Formula & Symmetry & System & Method & Typical Co–Co nearest-neighbor distance [Å] & Typical nearest-neighbor distance from Co to Si [Å] & Typical Si–Si nearest-neighbor distance [Å] \\
\hline
cobalt disilicide & Fm$\bar{3}$m & random vacancies on the Si sublattice, defect-to-lattice-site ratio 2.9:100, corresponding to 4% of the silicon positions & PBEsol & 3.67 & 2.28 & 2.59 \\